Compound & Symmetry & Case & Method & Calculated band-gap energy [eV] & experimental value \\
\hline
Na2SrSiO4 & I-42m & - & r2SCAN & 4.62 & - \\
PbBeSb₂ & I4̄2d, no. 122 & ε_biax = +1% in the (100) plane & r2SCAN+D3(BJ) & 0.00 & - \\
strontium nitride chloride & R3̄m, no. 166 & - & DD-RSH-CAM & 3.75 & - \\
Y3Ru2Ni & P4/mmm & - & HSE06 & 0.00 & - \\
Al₂CuTi₃ & Pm, no. 6 & - & HSE06 & 0.00 & - \\
Al₃Rh₂Mo & P4/mmm, no. 123 & - & HSE06 & 0.00 & - \\
PNO & Cc & -1.5% biaxial strain in the (001) plane & vdW-DF-C09 & 4.62 & - \\
Cu₃Mg₅ & Cmmm, no. 65 & in the Mg₅Au₃ lattice & r2SCAN & 0.00 & - \\
RhSn2 & Fm-3m & +1% biaxial strain in the (001) plane & WC & 0.00 & unstrained RhSn2 (C16, I4/mcm): band gap 0 eV (a metal, no gap) \\
Au₃Ti₂Mg & P4/mmm, no. 123 & - & r2SCAN & 0.00 & - \\
Zr₃Ge₂Sn & P3m1, no. 156 & - & HISS & 0.00 & - \\
Zr₄GeC₂S & P6̄m2, no. 187 & - & rMS-RPBEl & 0.00 & - \\
CaMgGe & Pnma & - & revPBE0 & 0.92 & - \\
CoAsO₄ & C2/m, no. 12 & - & rMS-RPBEl & 1.92 & - \\
AlB₅N₆ & P3m1, no. 156 & ε_biax = +2.25% in the (0001) plane & TASK & 5.15 & - \\
ordered Sc₃Al₀.₅Ga₀.₅Si₂ & C2/m, no. 12 & - & HSE06 & 0.00 & - \\
InCdTlI₂Br₄ & C2, no. 5 & - & r2SCAN & 2.45 & - \\
Pd₃PtSr₂ & R3̄m, no. 166 & ε_biax = -0.8% in the (101̄0) plane & HSE06 & 0.00 & - \\
LuTeH & P6̄m2, no. 187 & - & HISS & 2.42 & - \\
NaSe & Cmce & - & B3LYP & 2.27 & - \\
ordered Sn₀.₆₂₅Si₀.₃₇₅ & Cm, no. 8 & - & HSEsol & 0.49 & - \\
GaGe₂Bi & I4̄2d, no. 122 & in the GaGe₂Sb lattice & HSE12 & 0.00 & - \\
ordered In₀.₅Al₀.₅P & P4̄m2, no. 115 & (100) plane strained biaxially by +3%, remaining dimensions unchanged & PBEsol & 1.05 & In0.5Al0.5P (alloy, F-43m): smallest direct gap 2.61 eV (film, 6e+17 carriers per cm³, p-type cladding layer in laser structure, photoreflectance) \\
MnP-type nickel germanide & - & - & r2SCAN & 0.00 & - \\